Crystal & Space group & System & Method & Remark & Result & measured \\
\hline
InTi$_2$N MAX phase & - & - & the RPA on formation and cohesion (on r2SCAN's orbitals) & from hcp Ti and fcc In & formation energy by the RPA -1.093 eV per atom & - \\
tetragonal NbZr$_2$H$_6$ & I4/mmm & - & r²SCAN & - & shear modulus 25 GPa; Young's modulus 72 GPa & - \\
tetragonal CaB$_2$C$_2$ & I4/mcm & - & AFQMC on cohesion (with the RPA's size correction) & - & cohesive energy by AFQMC 6.157 eV per atom; share of the cohesive energy that comes from correlation 27 % & - \\
TiRh & P4/mmm & - & r²SCAN & - & formation energy -0.8 eV/atom & TiRh (phase not stated): formation enthalpy -143 kJ/mol (calorimetry at 1400 K, high-temperature mixing calorimetry) \\
tetragonal InRbTe$_2$ & I4/mcm & - & HSE & - & calculated least direct gap 2.24 eV; density 5.01 g/cm³; energy above competing phases -53 meV/atom & - \\
(021) ε1-Cu$_3$Ge surface & - & - & r²SCAN & - & surface energy 1.1 J/m2 & - \\
tetragonal InAuSe$_2$ & I-42m & - & r²SCAN & - & bulk modulus 23 GPa & - \\
Ni3Sb & Pmmn & - & r²SCAN & - & density 9.87 g/cm³; cohesive energy 4.23 eV/atom; states at Fermi level 0.697 per eV per atom & - \\
tetragonal Fe$_5$SiB$_2$ & I4/mcm & - & r²SCAN & - & volume 10 Å³/atom & - \\
PdCdSb & F-43m & - & the relaxation of a second structure type (r2SCAN) & - & calculated change of the functional's gap to the ZrBeSi-type form 0.00 eV; change of volume to the ZrBeSi-type form -7.1 % & - \\
monoclinic GaNa$_2$H$_5$ & C2/c & reaction: emptying_H2 & the RPA on a reaction (on r2SCAN's orbitals) & - & mean energy to give off all its H2 by the RPA 0.07 eV per molecule & - \\
MnP3O9 & Cc & - & derived from the RPA on the spins' coupling (on r2SCAN+U's orbitals) & too small to rank the orders & lead of the best antiparallel order over parallel spins by the RPA 0.6 meV per magnetic atom & - \\
orthorhombic AlIr$_3$Re$_2$ & Cmmm & - & r²SCAN & - & density 18.74 g/cm³; energy above competing phases 219 meV/atom; cohesive energy 6.95 eV/atom; states at Fermi level 0.68 per eV per atom & - \\
orthorhombic GaMn$_5$ & Cmmm & - & r²SCAN & - & magnetisation μ0M in r2SCAN 0.00 T & - \\
orthorhombic CaCsI$_3$ & - & - & r²SCAN & - & volume 45 Å³/atom & - \\
trigonal ordered Zr$_{0.5}$Ti$_{0.5}$Cr$_2$ & P-3m1 & - & r²SCAN & - & net magnetic moment 0.0 μB/atom & - \\